DFT results

Task: estimate the r2SCAN meta-GGA result for a Zn atom (bonded to 5 O; 3.68 Å from the defect) at interstitial H (charge -1; as a hydroxyl; nearest metals In at 2.4 Å, Zn at 2.5 Å, Zn at 2.6 Å, Zn at 2.8 Å and Zn at 2.9 Å) in a-In-Zn-O (cation ratio In:Zn = 1:3) (remark: not checked against measurements; a learned potential made the glass; it may ionize in a larger cell; metals trap two of the electrons, and in HSE06 such forms are almost never as stable as charge +1; includes a lasting rearrangement of the glass; without the cell's charged background, about 0.2 eV higher per unit of positive charge; with the core hole its sign may differ).
Answer: initial-state Zn 1s core-level binding energy shift relative to the Zn average in the defect-free film -0.02 eV and ΔE_B(Zn 1s, initial state) with respect to the same site in the defect-free cell 0.06 eV

Q: What does r2SCAN meta-GGA give for a Zn atom (bonded to 4 O; 3.75 Å from the defect) at interstitial H (charge -1; as a hydroxyl; nearest metals Ga at 2.6 Å, Ga at 2.7 Å, Zn at 2.8 Å, In at 2.9 Å and In at 3.0 Å) in low-density a-InGaZnO₄ (ρ = 5.53 g/cm³) (remark: not checked against measurements; a learned potential made the glass; metals trap two of the electrons, and in HSE06 such forms are almost never as stable as charge +1; includes a lasting rearrangement of the glass; without the cell's charged background, about 0.2 eV higher per unit of positive charge; with the core hole its sign may differ)?
A: The initial-state Zn 1s core-level binding energy shift relative to the Zn average in the defect-free film is 0.36 eV and the ΔE_B(Zn 1s, initial state) with respect to the same site in the defect-free cell is -0.03 eV.

Task: estimate the r2SCAN meta-GGA result for a Zn atom (bonded to 4 O; 3.85 Å from the defect) at an O vacancy (charge 0; the missing O was bonded to 1 Ga and 2 Zn; nearest metals Ga at 1.6 Å, Zn at 1.6 Å, Zn at 1.7 Å, Zn at 3.2 Å and Ga at 3.3 Å) in amorphous Ga-Zn oxide (Ga:Zn = 1:5) (remark: not checked against measurements; a learned potential made the glass; with the core hole its sign may differ).
Answer: initial-state Zn 1s core-level binding energy shift relative to the Zn average in the defect-free film -0.09 eV and ΔE_B(Zn 1s, initial state) with respect to the same site in the defect-free cell -0.07 eV

Q: What does r2SCAN meta-GGA give for a Zn atom (bonded to 4 O; 2.54 Å from the defect) at interstitial H (charge -1; as a hydroxyl; nearest metals Zn at 2.5 Å, In at 2.7 Å, Ga at 2.8 Å, In at 2.8 Å and In at 3.0 Å) in amorphous mixed oxide of indium, gallium and zinc in the atomic proportions 1:3:2 (remark: not checked against measurements; a learned potential made the glass; metals trap two of the electrons, and in HSE06 such forms are almost never as stable as charge +1; includes a lasting rearrangement of the glass; without the cell's charged background, about 0.2 eV higher per unit of positive charge; with the core hole its sign may differ)?
A: The initial-state Zn 1s core-level binding energy shift relative to the Zn average in the defect-free film is 0.32 eV and the ΔE_B(Zn 1s, initial state) with respect to the same site in the defect-free cell is 0.18 eV.

Task: estimate the r2SCAN meta-GGA result for a Zn atom (with a share of the trapped electrons; neighbours O at 1.94, 2.02 and 2.49 Å; nearest metal Zn at 2.49 Å; 4.71 Å from the defect) at an O vacancy holding one H (charge -1; as H on metal; the missing O was bonded to 1 In and 2 Zn; nearest metals Zn at 1.8 Å, In at 2.1 Å, Zn at 2.8 Å, Zn at 2.8 Å and Zn at 3.0 Å) in amorphous mixed oxide of indium, gallium and zinc in the atomic proportions 1:3:6 (remark: not checked against measurements; a learned potential made the glass; it may ionize in a larger cell; metals trap two of the electrons, and in HSE06 such forms are almost never as stable as charge +1; without the cell's charged background, about 0.2 eV higher per unit of positive charge; with the core hole its sign may differ).
Answer: initial-state Zn 1s core-level binding energy shift relative to the Zn average in the defect-free film 0.55 eV and ΔE_B(Zn 1s, initial state) with respect to the same site in the defect-free cell 0.40 eV

Q: What does r2SCAN meta-GGA give for a Zn atom (bonded to 4 O and 1 H; to 4 O without the defect; 1.73 Å from the defect) at interstitial H (charge -1; as H on metal; nearest metals Zn at 1.6 Å, Zn at 1.7 Å, Zn at 2.9 Å, Ga at 3.2 Å and In at 3.5 Å) in amorphous mixed oxide of indium, gallium and zinc in the atomic proportions 1:1:4 (remark: not checked against measurements; a learned potential made the glass; usually not the lowest form at this charge; includes a lasting rearrangement of the glass; without the cell's charged background, about 0.2 eV higher per unit of positive charge; with the core hole its sign may differ)?
A: The initial-state Zn 1s core-level binding energy shift relative to the Zn average in the defect-free film is 0.21 eV and the ΔE_B(Zn 1s, initial state) with respect to the same site in the defect-free cell is -0.09 eV.

Q: What does r2SCAN meta-GGA give for a Zn atom (bonded to 4 O; 2.41 Å from the defect) at interstitial H (charge -1; as a hydroxyl; nearest metals Zn at 2.4 Å, Zn at 2.5 Å, In at 2.7 Å, Zn at 2.9 Å and Zn at 3.3 Å) in amorphous mixed oxide of indium, gallium and zinc in the atomic proportions 5:1:6 (remark: not checked against measurements; a learned potential made the glass; it may ionize in a larger cell; metals trap two of the electrons, and in HSE06 such forms are almost never as stable as charge +1; without the cell's charged background, about 0.2 eV higher per unit of positive charge; with the core hole its sign may differ)?
A: The initial-state Zn 1s core-level binding energy shift relative to the Zn average in the defect-free film is 0.08 eV and the ΔE_B(Zn 1s, initial state) with respect to the same site in the defect-free cell is 0.05 eV.

Task: estimate the r2SCAN meta-GGA result for a Zn atom (with a share of the trapped electrons; neighbours O at 1.93, 2.00 and 2.08 Å; nearest metal In at 2.52 Å; 1.8 Å from the defect) at an O vacancy holding one H (charge -1; as H on metal; the missing O was bonded to 1 In, 1 Ga and 1 Zn; nearest metals Zn at 1.8 Å, In at 1.8 Å, In at 2.8 Å, In at 2.9 Å and Ga at 3.1 Å) in amorphous mixed oxide of indium, gallium and zinc in the atomic proportions 4:2:3 (remark: not checked against measurements; a learned potential made the glass; metals trap two of the electrons, and in HSE06 such forms are almost never as stable as charge +1; without the cell's charged background, about 0.2 eV higher per unit of positive charge; with the core hole its sign may differ).
Answer: initial-state Zn 1s core-level binding energy shift relative to the Zn average in the defect-free film 0.27 eV and ΔE_B(Zn 1s, initial state) with respect to the same site in the defect-free cell 0.44 eV

Q: What does r2SCAN meta-GGA give for a Zn atom (neighbours O at 1.89, 1.96, 1.99 and 2.02 Å; nearest metal In at 2.98 Å) in amorphous mixed oxide of indium, gallium and zinc in the atomic proportions 3:2:1 (pristine structure from quench run 2) (remark: not checked against measurements; a learned potential made the glass)?
A: The initial-state Zn 1s core-level binding energy shift relative to the Zn average in the defect-free film is -0.30 eV.

Task: estimate the r2SCAN meta-GGA result for a Zn atom (bonded to 4 O; 3.43 Å from the defect) (the lower in shift of 2 such) at an O vacancy holding two H (charge 0; as two H on metals; the missing O was bonded to 3 In; nearest metals In at 2.0 Å, In at 2.3 Å, In at 2.8 Å, Zn at 3.5 Å and Zn at 3.6 Å) in a-In-Zn-O (cation ratio In:Zn = 1:5) (remark: not checked against measurements; a learned potential made the glass; with the core hole its sign may differ).
Answer: initial-state Zn 1s core-level binding energy shift relative to the Zn average in the defect-free film 0.02 eV and ΔE_B(Zn 1s, initial state) with respect to the same site in the defect-free cell 0.31 eV

Q: What does r2SCAN meta-GGA give for a Zn atom (bonded to 4 O; 3.36 Å from the defect) at an O vacancy holding two H (charge +2; as one H on metal and a hydroxyl; the missing O was bonded to 3 In; nearest metals In at 2.1 Å, In at 2.1 Å, In at 2.3 Å, In at 3.4 Å and In at 3.6 Å) in a-In-Zn-O (cation ratio In:Zn = 5:1) (remark: not checked against measurements; a learned potential made the glass; includes a lasting rearrangement of the glass; without the cell's charged background, about 0.2 eV higher per unit of positive charge; with the core hole its sign may differ)?
A: The initial-state Zn 1s core-level binding energy shift relative to the Zn average in the defect-free film is 0.21 eV and the ΔE_B(Zn 1s, initial state) with respect to the same site in the defect-free cell is 0.19 eV.

Task: estimate the r2SCAN meta-GGA result for a Zn atom (bonded to 4 O; to 5 O without the defect; 3.89 Å from the defect) at an O vacancy holding one H (charge +1; as H on metal; the missing O was bonded to 1 In and 2 Zn; nearest metals Zn at 2.0 Å, Zn at 2.2 Å, In at 2.5 Å, Zn at 3.0 Å and In at 3.1 Å) in amorphous mixed oxide of indium, gallium and zinc in the atomic proportions 2:1:3 (remark: not checked against measurements; a learned potential made the glass; without the cell's charged background, about 0.2 eV higher per unit of positive charge; with the core hole its sign may differ).
Answer: initial-state Zn 1s core-level binding energy shift relative to the Zn average in the defect-free film -0.39 eV and ΔE_B(Zn 1s, initial state) with respect to the same site in the defect-free cell 0.04 eV

Task: estimate the r2SCAN meta-GGA result for a Zn atom (bonded to 5 O; to 4 O without the defect; 2.86 Å from the defect) at interstitial H (charge -1; as a hydroxyl; nearest metals Zn at 2.7 Å, In at 2.8 Å, In at 2.8 Å, In at 2.8 Å and Zn at 2.9 Å) in amorphous mixed oxide of indium, gallium and zinc in the atomic proportions 5:1:3 (remark: not checked against measurements; a learned potential made the glass; it may ionize in a larger cell; metals trap two of the electrons, and in HSE06 such forms are almost never as stable as charge +1; includes a lasting rearrangement of the glass; without the cell's charged background, about 0.2 eV higher per unit of positive charge; with the core hole its sign may differ).
Answer: initial-state Zn 1s core-level binding energy shift relative to the Zn average in the defect-free film -0.51 eV and ΔE_B(Zn 1s, initial state) with respect to the same site in the defect-free cell -0.13 eV

Task: estimate the r2SCAN meta-GGA result for a Zn atom (bonded to 4 O; to 5 O without the defect; 2.95 Å from the defect) at interstitial H (charge -1; as H on metal; nearest metals Zn at 1.8 Å, In at 1.8 Å, Zn at 3.0 Å, Ga at 3.0 Å and In at 3.0 Å) in amorphous mixed oxide of indium, gallium and zinc in the atomic proportions 2:1:2 (remark: not checked against measurements; a learned potential made the glass; usually not the lowest form at this charge; includes a lasting rearrangement of the glass; without the cell's charged background, about 0.2 eV higher per unit of positive charge; with the core hole its sign may differ).
Answer: initial-state Zn 1s core-level binding energy shift relative to the Zn average in the defect-free film -0.21 eV and ΔE_B(Zn 1s, initial state) with respect to the same site in the defect-free cell 0.10 eV

Task: estimate the r2SCAN meta-GGA result for a Zn atom (bonded to 4 O; 2.52 Å from the defect) (the higher in shift of 2 such) at interstitial H (charge -1; as a hydroxyl; nearest metals Zn at 2.5 Å, Zn at 2.5 Å, In at 2.5 Å, Zn at 2.6 Å and Zn at 2.8 Å) in amorphous In-Zn oxide (In:Zn = 1:2) (remark: not checked against measurements; a learned potential made the glass; metals trap two of the electrons, and in HSE06 such forms are almost never as stable as charge +1; without the cell's charged background, about 0.2 eV higher per unit of positive charge; with the core hole its sign may differ).
Answer: initial-state Zn 1s core-level binding energy shift relative to the Zn average in the defect-free film 0.18 eV and ΔE_B(Zn 1s, initial state) with respect to the same site in the defect-free cell 0.10 eV

Task: estimate the r2SCAN meta-GGA result for a Zn atom (bonded to 5 O; 3.45 Å from the defect) at interstitial H (charge -1; as H on metal; nearest metals Zn at 1.6 Å, Ga at 1.8 Å, In at 3.0 Å, In at 3.2 Å and Zn at 3.3 Å) in amorphous mixed oxide of indium, gallium and zinc in the atomic proportions 2:1:1 (remark: not checked against measurements; a learned potential made the glass; usually not the lowest form at this charge; without the cell's charged background, about 0.2 eV higher per unit of positive charge; with the core hole its sign may differ).
Answer: initial-state Zn 1s core-level binding energy shift relative to the Zn average in the defect-free film -0.22 eV and ΔE_B(Zn 1s, initial state) with respect to the same site in the defect-free cell -0.21 eV

Q: What does r2SCAN meta-GGA give for a Zn atom (bonded to 4 O; 2.85 Å from the defect) at an O vacancy (charge 0; the missing O was bonded to 1 In and 2 Zn; nearest metals In at 1.8 Å, Zn at 1.8 Å, Zn at 2.2 Å, Zn at 2.8 Å and In at 3.4 Å) in amorphous mixed oxide of indium, gallium and zinc in the atomic proportions 1:1:2 (remark: not checked against measurements; a learned potential made the glass; with the core hole its sign may differ)?
A: The initial-state Zn 1s core-level binding energy shift relative to the Zn average in the defect-free film is 0.05 eV and the ΔE_B(Zn 1s, initial state) with respect to the same site in the defect-free cell is 0.18 eV.